Calculated properties

compound & symmetry & functional & remark & electron effective mass [m₀] \\
\hline
monoclinic O5 Sr1 Te1 Zn1 & C2/c & PBEsol & - & 0.34 \\
monoclinic Ga1 La1 Se2 & Pm & PBEsol & - & 0.46 \\
rhombohedral C2 Ga1 O6 Rb1 & R$\bar{3}$ & LDA & - & 1.24 \\
Na3LiZr2Se6 & C2/m & r2SCAN & - & 0.68 \\
monoclinic Al4 N3 P1 & Cm & SCAN & - & 0.28 \\
monoclinic Ba1 Se3 & Pc & rev-vdW-DF2 & - & 0.17 \\
cubic Ir1 Li1 Si1 Zr1 & F$\bar{4}$3m & r2SCAN & - & 0.44 \\
Zn3Se2Te & P3m1 & r2SCAN & - & 0.13 \\
rhombohedral Ag6 F8 Sr1 & R$\bar{3}$ & PBEsol & - & 0.67 \\
rhombohedral Cs3 H4 K1 S4 & R3m & r2SCAN & - & 0.41 \\
cubic Na2 P1 Rb1 & Fm$\bar{3}$m & r2SCAN & - & 0.16 \\
TiAuGa & F-43m & PBEsol & - & 0.69 \\
rhombohedral Be1 Cd3 Se1 Te3 & R3m & PBEsol & - & 0.08 \\
tetragonal Au2 S4 Si1 Zn1 & I$\bar{4}$ & PBEsol+D3(BJ) & - & 0.13 \\
rhombohedral As2 Bi2 S1 Te5 & R3m & LDA & - & 0.11 \\
Ga3AlSbAs3 & Amm2 & mBJ & - & 0.08 \\
Ti2HgIBr3 & Cm & r2SCAN & doubtful: the gap is so narrow that the bands may be inverted & 1.38 \\
CdB2SiO6 & R-3 & LDA & - & 0.62 \\
monoclinic Br2 I1 Nb1 O1 & C2 & HSE06+D3(BJ) & - & 4.64 \\
Ag2CuPS4 & I-4 & optB88-vdW & - & 0.19 \\
Li2HfCl6 & R-3 & optB88-vdW & doubtful & 3.14 \\
Na5CuO2Te & P4/mmm & r2SCAN & doubtful & 0.62 \\
tetragonal Br4 Cs1 I2 K1 Te1 & I$\bar{4}$m2 & HSE06 & - & 0.39 \\
Li4Mg2Cd2Bi3Sb & Fmm2 & r2SCAN & - & 0.04 \\
CsRbAu2O4 & Amm2 & r²SCAN+D3(BJ)-ATM & - & 1.58 \\
rhombohedral Ba1 Na4 P2 & R$\bar{3}$m & TASK & - & 0.29 \\
rhombohedral Al5 Ga3 Sb8 & R3m & PBEsol & - & 0.04 \\
AuCu2VSe4 & P-42m & mBJ & - & 1.95 \\
tetragonal Ca2 Cl2 F1 H1 & P$\bar{4}$m2 & HSE12 & - & 0.55 \\
rhombohedral Al5 As1 Ga1 N5 & R3 & LDA & - & 0.24 \\
Sc2InGaO6 & P-3m1 & LDA & - & 0.29 \\
rhombohedral Cd2 O6 Sb1 Y1 & R3 & LDA & - & 0.28 \\